Calculated properties

| compound | space group | case | method | result |
|---|---|---|---|---|
| InCd2AgSe4 | Cm, No. 8 | - | PET-OMAD-S (machine-learned potential) | Hill-averaged shear modulus GH 14.07 GPa; Young's modulus (Voigt–Reuss–Hill average) 38.49 GPa; isotropic Poisson ratio (VRH) 0.368; polycrystalline longitudinal sound velocity 3.430 km s⁻¹; polycrystalline shear wave velocity 1.569 km s⁻¹; Debye temperature derived from elastic moduli 173.9 K |
| YSc2P3 | I4/mmm | - | PET-OMAD-S (machine-learned potential) | Hill-averaged shear modulus GH 58.75 GPa; Young's modulus (Voigt–Reuss–Hill average) 147.1 GPa; C11 172.0 GPa; C12 91.60 GPa; C13 32.26 GPa; C33 233.5 GPa |
| CuAu-I ordered GaInAs2 | P-4m2, No. 115 | - | r²SCAN | Hill-averaged shear modulus GH 36.57 GPa; Young's modulus (Voigt–Reuss–Hill average) 92.29 GPa; C11 119.8 GPa; C12 24.94 GPa; C13 47.93 GPa |
| AlPTe2Se2 | P1, No. 1 | - | PBEsol | Hill-averaged shear modulus GH 12.16 GPa; Young's modulus (Voigt–Reuss–Hill average) 30.60 GPa; isotropic Poisson ratio (VRH) 0.258; polycrystalline longitudinal sound velocity 2.843 km s⁻¹; polycrystalline shear wave velocity 1.624 km s⁻¹ |
| Co2Cu2Ru3 | C2/m, No. 12 | - | MACE-MPA-0 (machine-learned potential) | Hill-averaged shear modulus GH 96.67 GPa; Young's modulus (Voigt–Reuss–Hill average) 252.1 GPa; isotropic Poisson ratio (VRH) 0.304; polycrystalline longitudinal sound velocity 5.772 km s⁻¹; polycrystalline shear wave velocity 3.063 km s⁻¹; Debye temperature derived from elastic moduli 437.7 K |
| TaCo2Pd | Pmmn | - | PET-OMat-S (machine-learned potential) | Hill-averaged shear modulus GH 82.28 GPa; Young's modulus (Voigt–Reuss–Hill average) 217.9 GPa; isotropic Poisson ratio (VRH) 0.324; polycrystalline longitudinal sound velocity 5.007 km s⁻¹; polycrystalline shear wave velocity 2.555 km s⁻¹; Debye temperature derived from elastic moduli 359.3 K |
| Mg2PbH6 | P-31m | - | PET-MAD-S 1.6 (machine-learned potential) | Hill-averaged shear modulus GH 21.59 GPa; Young's modulus (Voigt–Reuss–Hill average) 54.45 GPa; C11 78.22 GPa; C12 29.93 GPa; C13 24.56 GPa; C33 43.45 GPa |
| Li2KAsI6 | R-3 | - | PBEsol | Hill-averaged shear modulus GH 6.29 GPa; Young's modulus (Voigt–Reuss–Hill average) 15.77 GPa; C11 28.62 GPa; C12 8.57 GPa; C13 4.65 GPa |
| Cu5Pt2Al | C2/m, No. 12 | - | EAM (force field) | Hill-averaged shear modulus GH 38.11 GPa; Young's modulus (Voigt–Reuss–Hill average) 104.5 GPa; isotropic Poisson ratio (VRH) 0.371; polycrystalline longitudinal sound velocity 3.897 km s⁻¹; polycrystalline shear wave velocity 1.762 km s⁻¹; Debye temperature derived from elastic moduli 255.4 K |
| CdCu2O3 | Cmmm | - | MACE-MPA-0 (machine-learned potential) | Hill-averaged shear modulus GH 29.71 GPa; Young's modulus (Voigt–Reuss–Hill average) 82.51 GPa; isotropic Poisson ratio (VRH) 0.388; polycrystalline longitudinal sound velocity 4.970 km s⁻¹; polycrystalline shear wave velocity 2.123 km s⁻¹; Debye temperature derived from elastic moduli 311.4 K |
| Cu4KRbCl4I2 | Pm, No. 6 | - | PET-MAD-S 1.6 (machine-learned potential) | Hill-averaged shear modulus GH 5.77 GPa; Young's modulus (Voigt–Reuss–Hill average) 15.43 GPa; isotropic Poisson ratio (VRH) 0.336; polycrystalline longitudinal sound velocity 2.407 km s⁻¹; polycrystalline shear wave velocity 1.196 km s⁻¹; Debye temperature derived from elastic moduli 133.9 K |
| RuCs2F6 | P-3m1, No. 164 | - | PBEsol | Hill-averaged shear modulus GH 9.32 GPa; Young's modulus (Voigt–Reuss–Hill average) 24.48 GPa; C11 42.06 GPa; C12 20.08 GPa; C13 13.44 GPa; C33 26.78 GPa |
| Cd4SiGe3N8 | P-4, No. 81 | - | PET-OMAD-S (machine-learned potential) | Hill-averaged shear modulus GH 71.22 GPa; Young's modulus (Voigt–Reuss–Hill average) 186.0 GPa; C11 240.8 GPa; C12 123.8 GPa; C13 133.6 GPa; C33 185.2 GPa |
| Al5CoPd3Pt | Pmm2 | - | MACE-MPA-0 (machine-learned potential) | Hill-averaged shear modulus GH 49.92 GPa; Young's modulus (Voigt–Reuss–Hill average) 136.3 GPa; isotropic Poisson ratio (VRH) 0.365; polycrystalline longitudinal sound velocity 5.256 km s⁻¹; polycrystalline shear wave velocity 2.423 km s⁻¹; Debye temperature derived from elastic moduli 338.6 K |
| Pb2Ge2SSe3 | Cmmm, No. 65 | - | PET-OMat-S (machine-learned potential) | Hill-averaged shear modulus GH 26.68 GPa; Young's modulus (Voigt–Reuss–Hill average) 68.14 GPa; isotropic Poisson ratio (VRH) 0.277; polycrystalline longitudinal sound velocity 3.623 km s⁻¹; polycrystalline shear wave velocity 2.013 km s⁻¹; Debye temperature derived from elastic moduli 224.9 K |
| AuHf4GeC2 | P-6m2, No. 187 | - | PET-OMat-S (machine-learned potential) | Hill-averaged shear modulus GH 77.54 GPa; Young's modulus (Voigt–Reuss–Hill average) 198.6 GPa; C11 252.7 GPa; C12 93.10 GPa; C13 103.8 GPa; C33 251.6 GPa |
| UZn2P2O10 | C2/m | - | PET-OMat-S (machine-learned potential) | Hill-averaged shear modulus GH 37.31 GPa; Young's modulus (Voigt–Reuss–Hill average) 98.38 GPa; isotropic Poisson ratio (VRH) 0.319; polycrystalline longitudinal sound velocity 5.332 km s⁻¹; polycrystalline shear wave velocity 2.752 km s⁻¹; Debye temperature derived from elastic moduli 387.4 K |
| Al5P3As2 | C2, No. 5 | - | GFN1-xTB (tight binding) | Hill-averaged shear modulus GH 34.72 GPa; Young's modulus (Voigt–Reuss–Hill average) 89.24 GPa; isotropic Poisson ratio (VRH) 0.285; HV (empirical estimate) 5.243 GPa; polycrystalline longitudinal sound velocity 6.282 km s⁻¹; polycrystalline shear wave velocity 3.445 km s⁻¹ |
| PbO | Fm-3m, No. 225 | fixed BaO cell | N12 | Hill-averaged shear modulus GH 20.86 GPa; Young's modulus (Voigt–Reuss–Hill average) 53.09 GPa; C11 51.68 GPa; C12 32.51 GPa; C44 34.86 GPa; isotropic Poisson ratio (VRH) 0.273 |
| K2H2Te | C2/c, No. 15 | - | r²SCAN | Hill-averaged shear modulus GH 4.41 GPa; Young's modulus (Voigt–Reuss–Hill average) 12.00 GPa; isotropic Poisson ratio (VRH) 0.361; polycrystalline longitudinal sound velocity 2.840 km s⁻¹; polycrystalline shear wave velocity 1.326 km s⁻¹ |
| Ge4SOTe2 | Fmm2, No. 42 | - | PET-MAD-S 1.6 (machine-learned potential) | Hill-averaged shear modulus GH 10.59 GPa; Young's modulus (Voigt–Reuss–Hill average) 27.08 GPa; isotropic Poisson ratio (VRH) 0.279; polycrystalline longitudinal sound velocity 2.738 km s⁻¹; polycrystalline shear wave velocity 1.517 km s⁻¹; Debye temperature derived from elastic moduli 168.2 K |
| MnCs3Cl5 | I4/mcm, No. 140 | - | HISS | Hill-averaged shear modulus GH 6.68 GPa; Young's modulus (Voigt–Reuss–Hill average) 16.84 GPa; C11 16.91 GPa; C12 7.22 GPa; C13 9.62 GPa; C33 19.86 GPa |
| NaSb3O4Br2 | Amm2, No. 38 | - | MACE-MPA-0 (machine-learned potential) | Hill-averaged shear modulus GH 19.84 GPa; Young's modulus (Voigt–Reuss–Hill average) 50.84 GPa; isotropic Poisson ratio (VRH) 0.281; polycrystalline longitudinal sound velocity 3.486 km s⁻¹; polycrystalline shear wave velocity 1.923 km s⁻¹; Debye temperature derived from elastic moduli 239.3 K |
| Cr2Br7Cl | Cm, No. 8 | - | rVV10 | Hill-averaged shear modulus GH 8.12 GPa; Young's modulus (Voigt–Reuss–Hill average) 21.03 GPa; maximum local spin moment 2.627 Bohr magnetons; isotropic Poisson ratio (VRH) 0.295 |